Simulation summary

vdW-DF3-opt1 gives MgSeO4 (I-4) a conduction-band effective mass of 0.67 m_e.
SCAN+rVV10 predicts that Pb2HgS3 (C2/m) has a conduction-band effective mass of 0.20 m_e.
r2SCAN+D3(BJ) predicts that CaPS3 (R-3) has a conduction-band effective mass of 0.91 m_e.
PBEsol gives In2HfCl2Br4 (C2/m) (remark: doubtful) a conduction-band effective mass of 1.26 m_e.